Calculated properties

HISS + one-dimensional multiphonon theory with HSE06 coupling predicts that substitutional fluorine on the oxygen site in cubic yttrium oxide (#206) (N↑ − N↓ equivalent to 0 μB at q = +1 and 1 μB at q = 0) (remark: the carrier changes its orbital on the way; from an extrapolated curve; such values missed their lab check badly, and real capture can be far faster) has a direct multiphonon electron capture cross-section at 300 K, charge state +1 of 2.7e-14 cm².

HISS + one-dimensional multiphonon theory with HSE06 coupling gives the carbon–vacancy complex (C$_\text{As}$–V$_\text{As}$) in zincblende gallium arsenide (#216) (overall spin moment 0 μB when the defect charge is 0, 1 μB when it is -1, metastable arrangement when it is 0) (remark: one charge is never the lowest (negative U); such values missed their lab check badly, and real capture can be far faster) a direct multiphonon electron capture cross-section at 300 K, charge state 0 of 3.3e-15 cm².

r2SCAN + one-dimensional multiphonon theory with HSE06 coupling gives substitutional technetium on the zirconium site in monoclinic zirconia (N↑ − N↓ equivalent to 3 μB at q = 0 and 2 μB at q = -1) (remark: from an extrapolated curve; such values missed their lab check badly, and real capture can be far faster) a direct multiphonon electron capture cross-section at 300 K, charge state 0 of 4.2e-15 cm².

DD-r2SCAN + one-dimensional multiphonon theory with HSE06 coupling gives the silicon–vacancy complex (Si$_\text{Hf}$–V$_\text{O}$) in ordered Hf$_{0.5}$Zr$_{0.5}$O$_2$ (#7) (2Hf+1Zr-coordinated O site (mean 2.11 Å), net spin polarization 0 μB in the 0 charge state and 1 μB in the -1 charge state, 0 state taken in its metastable configuration) (remark: one vibration describes it poorly; from an extrapolated curve; near or past the s-wave limit, so it only shows fast capture; such values missed their lab check badly, and real capture can be far faster) a direct multiphonon electron capture cross-section at 300 K, charge state 0 of 5.6e-14 cm².

HISS + one-dimensional multiphonon theory with HSE06 coupling predicts that the magnesium–nitrogen complex (Mg$_\text{Zn}$–N$_\text{O}$) in IGZO (#10) (cation-ordered structure, O site coordinated by 2 Ga + 2 Zn (mean distance 2.03 Å), total magnetic moment 1 μB for q = 0 and 0 μB for q = -1) (remark: the pair isn't bound at some charges; such values missed their lab check badly, and real capture can be far faster) has a direct multiphonon electron capture cross-section at 300 K, charge state 0 of 3.2e-15 cm².

DD-r2SCAN + one-dimensional multiphonon theory with HSE06 coupling predicts that the silver–vacancy complex (Ag$_\text{Zn}$–V$_\text{O}$) in zincite (zinc oxide) (N↑ − N↓ equivalent to 1 μB at q = 0 and 0 μB at q = -1) (remark: one charge is never the lowest (negative U); other routes probably dominate; such values missed their lab check badly, and real capture can be far faster) has a direct NMP hole capture cross section, 300 K, charge state -1 of 4.6e-22 cm².

HISS + one-dimensional multiphonon theory with HSE06 coupling gives the magnesium–magnesium complex (Mg$_\text{Si}$–Mg$_\text{Si}$) in 4H-silicon carbide (#186) (hk configuration on the Si sublattice, M = 2 μB (q = 0) and 3 μB (q = -1), metastable geometry in the 0 charge state) (remark: may be a broken-symmetry spin state; the spin is unsure; from an extrapolated curve; near or past the s-wave limit, so it only shows fast capture; such values missed their lab check badly, and real capture can be far faster) a direct NMP hole capture cross section, 300 K, charge state -1 of 1e-13 cm².

r2SCAN + one-dimensional multiphonon theory with HSE06 coupling gives the tin–hydrogen complex (Sn$_\text{Hf}$–H$_\text{i}$) in monoclinic hafnium oxide (overall spin moment 1 μB when the defect charge is 0, 0 μB when it is -1, metastable arrangement when it is -1) (remark: one charge is never the lowest (negative U); such values missed their lab check badly, and real capture can be far faster) a direct multiphonon electron capture cross-section at 300 K, charge state 0 of 1.3e-14 cm².

DD-r2SCAN + one-dimensional multiphonon theory with HSE06 coupling gives Re on Cd's site in zinc-blende CdTe (F-43m) (net spin 0 μB at charge +1 and 1 μB at charge 0, in a metastable form at charge 0) (remark: a lower electronic state was found; from an extrapolated curve; other routes probably dominate; such values missed their lab check badly, and real capture can be far faster) a direct multiphonon electron capture cross-section at 300 K, charge state +1 of 2e-16 cm².

r2SCAN + one-dimensional multiphonon theory with HSE06 coupling gives the nitrogen–oxygen complex (N$_\text{i}$–O$_\text{i}$) in silicon-I (N↑ − N↓ equivalent to 1 μB at q = 0 and 0 μB at q = -1) (remark: one charge is never the lowest (negative U); such values missed their lab check badly, and real capture can be far faster) a direct multiphonon electron capture cross-section at 300 K, charge state 0 of 3.4e-15 cm².

HSE06 + one-dimensional multiphonon theory predicts that substitutional zinc on the boron site in boron nitride (#216) (N↑ − N↓ equivalent to 1 μB at q = 0 and 0 μB at q = -1) (remark: from an extrapolated curve; near or past the s-wave limit, so it only shows fast capture; such values missed their lab check badly, and real capture can be far faster) has a direct NMP hole capture cross section, 300 K, charge state -1 of 3.3e-14 cm², a direct NMP hole capture cross section, 150 K, charge state -1 of 6.4e-14 cm², a direct NMP hole capture cross section, 450 K, charge state -1 of 2.4e-14 cm², a direct multiphonon rate coefficient for hole capture at T = 300 K into the defect with initial charge q = -1 of 3.8e-07 cm³/s and an E$_a$(σ$_p$) near 300 K, q = -1 before capture of -0.02 eV.

DD-r2SCAN + one-dimensional multiphonon theory with HSE06 coupling gives Bi on Al's site in α-Al2O3 (R-3c) (net spin 1 μB at charge -1 and 0 μB at charge -2) (remark: such values missed their lab check badly, and real capture can be far faster) a direct multiphonon electron capture cross-section at 300 K, charge state -1 of 1.3e-17 cm².

DD-r2SCAN + one-dimensional multiphonon theory with HSE06 coupling predicts that the carbon–copper complex (C$_\text{O}$–Cu$_\text{i}$) in quartz (silica) (#154) (overall spin moment 1 μB when the defect charge is 0, 0 μB when it is -1, metastable arrangement when it is -1) (remark: depends on where the coupling is taken; such values missed their lab check badly, and real capture can be far faster) has a direct multiphonon electron capture cross-section at 300 K, charge state 0 of 2.2e-22 cm².

HISS + one-dimensional multiphonon theory with HSE06 coupling gives substitutional nickel on the indium site in zincblende indium phosphide (N↑ − N↓ equivalent to 3 μB at q = 0 and 2 μB at q = -1) (remark: a lower electronic state was found; a real capture probably passes through an excited state; the carrier changes its orbital on the way; other routes probably dominate; such values missed their lab check badly, and real capture can be far faster) a direct NMP hole capture cross section, 300 K, charge state -1 of 8.6e-15 cm².

r2SCAN + one-dimensional multiphonon theory with HSE06 coupling gives substitutional silver on the indium site in c-indium oxide (indium site having 6 oxygen neighbours, mean distance 2.18 Å, excess of spin-up over spin-down worth 1 μB at charge +1 and 0 μB at charge 0, charge 0 relaxed to a metastable form) (remark: a lower electronic state was found; the host also self-traps holes; from an extrapolated curve; such values missed their lab check badly, and real capture can be far faster) a direct NMP hole capture cross section, 300 K, charge state 0 of 4.2e-15 cm².

HSE06 + one-dimensional multiphonon theory predicts that Ge on Ga's site next to Li on Ga's site in wurtzite GaN (P63mc) (net spin 2 μB at charge +1 and 1 μB at charge 0) (remark: the carrier changes its orbital on the way; from an extrapolated curve; such values missed their lab check badly, and real capture can be far faster) has a direct NMP hole capture cross section, 300 K, charge state 0 of 3.6e-16 cm², a direct NMP hole capture cross section, 150 K, charge state 0 of 3.4e-16 cm², a direct NMP hole capture cross section, 450 K, charge state 0 of 4e-16 cm², a direct multiphonon rate coefficient for hole capture at T = 300 K into the defect with initial charge q = 0 of 3.7e-09 cm³/s and an E$_a$(σ$_p$) near 300 K, q = 0 before capture of 0.01 eV.

HSE06 + one-dimensional multiphonon theory predicts that a vacancy of Si in ZrSiO4 (I41/amd) (net spin 0 μB at charge -2 and 1 μB at charge -3, in a metastable form at charge -3) (remark: one charge is never the lowest (negative U); the repulsion is overstated; such values missed their lab check badly, and real capture can be far faster) has a direct multiphonon electron capture cross-section at 300 K, charge state -2 of 3.1e-22 cm², a direct multiphonon electron capture cross-section at 150 K, charge state -2 of 2.2e-24 cm², a direct multiphonon electron capture cross-section at 450 K, charge state -2 of 3.1e-21 cm², a C$_n$ (300 K, direct multiphonon capture, defect charge q = -2 before capture) of 1.7e-15 cm³/s and an activation energy of the electron capture cross-section near 300 K, charge state -2 of 0.16 eV.

HISS + one-dimensional multiphonon theory with HSE06 coupling predicts that P on Al's site in wurtzite AlN (P63mc) (net spin 0 μB at charge 0 and 1 μB at charge -1) (remark: one charge is never the lowest (negative U); the carrier changes its orbital on the way; from an extrapolated curve; such values missed their lab check badly, and real capture can be far faster) has a direct multiphonon electron capture cross-section at 300 K, charge state 0 of 5.9e-16 cm².

HISS + one-dimensional multiphonon theory with HSE06 coupling gives the magnesium–hydrogen complex (Mg$_\text{Si}$–H$_\text{i}$) in beta-silicon nitride (#176) (overall spin moment 1 μB when the defect charge is 0, 0 μB when it is -1, metastable arrangement when it is -1) (remark: from an extrapolated curve; near or past the s-wave limit, so it only shows fast capture; such values missed their lab check badly, and real capture can be far faster) a direct NMP hole capture cross section, 300 K, charge state -1 of 7.1e-14 cm².

HSE06 + one-dimensional multiphonon theory gives substitutional palladium on the gallium site in beta-gallium oxide (#12) (Ga sublattice position coordinated by 6 O atoms, mean separation 2.00 Å, total spin magnetization 1 μB (charge state 0), 2 μB (charge state -1)) (remark: the host also self-traps holes; from an extrapolated curve; other routes probably dominate; such values missed their lab check badly, and real capture can be far faster) a direct NMP hole capture cross section, 300 K, charge state -1 of 5.1e-22 cm², a direct NMP hole capture cross section, 150 K, charge state -1 of 7.5e-23 cm², a direct NMP hole capture cross section, 450 K, charge state -1 of 6.3e-21 cm², a direct multiphonon rate coefficient for hole capture at T = 300 K into the defect with initial charge q = -1 of 3.1e-15 cm³/s and an E$_a$(σ$_p$) near 300 K, q = -1 before capture of 0.13 eV.

r2SCAN + one-dimensional multiphonon theory with HSE06 coupling predicts that substitutional iridium on the titanium site in rutile titanium dioxide (N↑ − N↓ equivalent to 1 μB at q = 0 and 0 μB at q = -1) (remark: depends on the cell's size; depends on where the coupling is taken; such values missed their lab check badly, and real capture can be far faster) has a direct multiphonon electron capture cross-section at 300 K, charge state 0 of 5.5e-18 cm².

HSE06 + one-dimensional multiphonon theory predicts that substitutional iron on the magnesium site in magnesium oxide (#225) (N↑ − N↓ equivalent to 4 μB at q = 0 and 3 μB at q = -1) (remark: other routes probably dominate; such values missed their lab check badly, and real capture can be far faster) has a direct multiphonon electron capture cross-section at 300 K, charge state 0 of 9.3e-21 cm², a direct multiphonon electron capture cross-section at 150 K, charge state 0 of 9.8e-21 cm², a direct multiphonon electron capture cross-section at 450 K, charge state 0 of 1.1e-20 cm², a C$_n$ (300 K, direct multiphonon capture, defect charge q = 0 before capture) of 1.8e-13 cm³/s and an activation energy of the electron capture cross-section near 300 K, charge state 0 of 0.01 eV.

DD-r2SCAN + one-dimensional multiphonon theory with HSE06 coupling predicts that Be on C's site next to interstitial H in C (Fd-3m) (net spin 1 μB at charge 0 and 0 μB at charge -1) (remark: from an extrapolated curve; other routes probably dominate; such values missed their lab check badly, and real capture can be far faster) has a direct NMP hole capture cross section, 300 K, charge state -1 of 2.1e-14 cm².

HISS + one-dimensional multiphonon theory with HSE06 coupling predicts that interstitial hydrogen in α-beryllium oxide (overall spin moment 0 μB when the defect charge is +1, 1 μB when it is 0, metastable arrangement when it is 0) (remark: one charge is never the lowest (negative U); the carrier changes its orbital on the way; from an extrapolated curve; near or past the s-wave limit, so it only shows fast capture; such values missed their lab check badly, and real capture can be far faster) has a direct multiphonon electron capture cross-section at 300 K, charge state +1 of 8.3e-13 cm².